Computed values

[DFT (LDA)] Al2B in P-3m1: bulk modulus = 115 GPa
[r2SCAN+rVV10] beta-magnesium arsenide in P-3m1: bulk modulus = 60 GPa
[DFT (r2SCAN)] Re4FeOs3 in P-6m2: bulk modulus = 368 GPa
[DFT (r2SCAN)] HgAs2 in P4_12_12: bulk modulus = 48 GPa
[r2SCAN+rVV10] Zn2InPSe2 in P3m1: bulk modulus = 67 GPa
[r2SCAN+rVV10] 1T'''-MoS2 in P31m: bulk modulus = 51 GPa; vs experimental value: MoS2 (P63/mmc): bulk modulus = 53.4 GPa
[r2SCAN+U] Cu3Sc2AlO6 in P63/mcm: bulk modulus = 158 GPa
[r2SCAN+U] RbCrTiV2O8 in Cm: bulk modulus = 60 GPa
[r2SCAN+rVV10] In2Ga2GeSiAs4 in Imm2: bulk modulus = 69 GPa
[DFT (r2SCAN)] CoNi4Si10 in I4/m: bulk modulus = 173 GPa
[DFT (r2SCAN)] MgHf4TiCo5Sb5Te in P3m1: bulk modulus = 120 GPa
[DFT (r2SCAN)] LaMg2VN4 in P3_121: bulk modulus = 115 GPa
[DFT (r2SCAN)] Ag2Sn2Si3P6 in I-42m: bulk modulus = 61 GPa
[DFT (r2SCAN)] NiMn5N5 in P4/mmm: bulk modulus = 204 GPa
[DFT (r2SCAN)] CuCd2GaSe4 in I-42m: bulk modulus = 59 GPa
[r2SCAN+rVV10] Rb2AgVSe4 in Fddd: bulk modulus = 20 GPa
[DFT (r2SCAN)] AuVO3 in Fmmm: bulk modulus = 35 GPa
[r2SCAN+rVV10] InSn4Sb5 in R3m: bulk modulus = 44 GPa
[DFT (r2SCAN)] Rh2B in Pbcn: bulk modulus = 251 GPa
[r2SCAN+U] Cu2ZnNiO4 in C2/m: bulk modulus = 170 GPa
[r2SCAN+rVV10] AlSiP3 in Pnma: bulk modulus = 80 GPa
[r2SCAN+rVV10] SiAsS in P-1: bulk modulus = 24 GPa
[DFT (r2SCAN)] CaNb2O4 in Pbcm: bulk modulus = 160 GPa
[DFT (r2SCAN)] cubic indium(III) nitride: bulk modulus = 139 GPa; vs experimental value: InN (wurtzite, P63mc): bulk modulus = 139 GPa (X-ray)
[r2SCAN+rVV10] alpha-manganese(II) telluride in P6_3/mmc: bulk modulus = 56 GPa; vs experimental value: bulk modulus = 54 GPa
[r2SCAN+rVV10] ScTe in P-6m2: bulk modulus = 68 GPa
[r2SCAN+rVV10] Ga2SnTe in I-42d: bulk modulus = 47 GPa
[DFT (r2SCAN)] Al4As2S3 in Pca2_1: bulk modulus = 45 GPa
[r2SCAN+rVV10] ZnSiAs2 in I212121: bulk modulus = 80 GPa
[DFT (r2SCAN)] ZnBeS2 in R3m: bulk modulus = 86 GPa
[DFT (r2SCAN)] Ta2CN in P4/mmm: bulk modulus = 347 GPa
[r2SCAN+rVV10] phospham in P2_12_12_1: bulk modulus = 70 GPa